{"compound": "B- and P-doped silica glass with B:P:Si = 3:2:14 (simulated as Si28B6P4O75)", "system": "one Cl2 molecule, lowest-energy interstitial site of one cell, centre 2.73 Å from the nearest pristine host atom, shortest contact with the host Cl···O 2.93 Å", "method": "rev-vdW-DF2 on r2SCAN+rVV10 geometries", "remark": "not checked against measurements; the glass is a bond-switching model", "E_sol (vs. free gas, < 0 if bound) [eV]": -0.35}
{"compound": "Ag", "space_group": "Fm-3m, cubic", "system": "one hydrogen atom captured by a single vacancy, H coordinated by 5 Ag, vacancy formation energy included, H referenced to gas-phase H2", "method": "r2SCAN meta-GGA", "remark": "not checked against measurements", "heat of solution without zero-point correction [eV]": 1.32, "E_sol (with ZPE) [eV]": 1.29}
{"compound": "Os", "space_group": "P63/mmc, hexagonal", "system": "substitutional Ru", "method": "r2SCAN meta-GGA", "remark": "not checked against measurements", "solution energy of Ru relative to bulk Ru [eV]": -0.03}
{"compound": "TaN", "space_group": "P-6m2, hexagonal", "system": "interstitial Co atom", "method": "PBEsol on r2SCAN geometries", "remark": "not checked against measurements", "solution energy of Co relative to bulk Co [eV]": 6.30}
{"compound": "MoN", "space_group": "Pnma", "system": "Co on N's site, rich limits set by the pure elements or spontaneous vacancies, ignoring other compounds", "method": "RPBE on r2SCAN geometries", "remark": "not checked against measurements; the perfect host can distort, which makes this less sure", "Co impurity formation energy in the Mo-rich limit, referenced to bulk Co [eV]": 3.19, "Co impurity formation energy in the N-rich limit, referenced to bulk Co [eV]": 3.63}
{"compound": "MoC", "space_group": "P-6m2, hexagonal", "system": "interstitial Co atom", "method": "optB86b-vdW on r2SCAN geometries", "remark": "not checked against measurements", "solution energy of Co relative to bulk Co [eV]": 5.08}
{"compound": "Ti2CN", "space_group": "I41/amd, tetragonal", "system": "interstitial Cu atom, alloy with ordered site occupancies", "method": "RPBE on r2SCAN geometries", "remark": "not checked against measurements", "solution energy of Cu relative to bulk Cu [eV]": 6.47}
{"compound": "an extra Cu atom in amorphous WN", "system": "relaxed from the largest voids, mean over sites", "method": "RPBE on r2SCAN geometries", "remark": "not checked against measurements; a learned potential made the glass", "solution energy relative to bulk Cu [eV]": 1.09}
{"compound": "an extra Cu atom in amorphous Al2SiO5", "system": "charge +1, Fermi level at mid-gap, mean over cells' lowest sites", "method": "PBEsol on r2SCAN geometries", "remark": "not checked against measurements; a learned potential made the glass", "solution energy relative to bulk Cu [eV]": 1.28, "solution energy with a gas-phase Cu atom as reference [eV]": -2.79}
{"compound": "Al atom inserted into amorphous Ta36Si14N50", "system": "seeded in the largest open-volume sites and relaxed, site-averaged", "method": "PBEsol on r2SCAN geometries", "remark": "not checked against measurements; a learned potential made the glass; the glass settled further at some sites", "solution energy relative to bulk Al [eV]": -0.78}
{"compound": "Al2Cu", "space_group": "I4/mcm, tetragonal", "system": "Ni substitutional on Al, rich conditions defined by equilibrium with the elemental solids or by vacancy formation energies falling to zero, other intermetallic or compound phases disregarded", "method": "optB86b-vdW on r2SCAN geometries", "remark": "not checked against measurements", "Ni impurity formation energy in the Cu-rich limit, referenced to bulk Ni [eV]": 0.06, "Ni impurity formation energy in the Al-rich limit, referenced to bulk Ni [eV]": 0.30}
{"compound": "bridged organosilica glass (SiCOH) with 25% CH2 and 75% O bridges (simulated as Si32C16O48H32)", "system": "one Ar atom, lowest-energy interstitial site of one cell, centre 3.32 Å from the nearest pristine host atom, shortest contact with the host Ar···H 3.33 Å", "method": "rev-vdW-DF2 on r2SCAN+rVV10 geometries", "remark": "not checked against measurements; the glass is a bond-switching model", "E_sol (vs. free gas, < 0 if bound) [eV]": -0.23}